Computed values

ordered InP0.5As0.5 (space group #115) (biaxial ε_∥ = -1.2%, (001) plane) was studied in DFT-HSE06, where its calculated VBM–CBM gap equals 0.94 eV.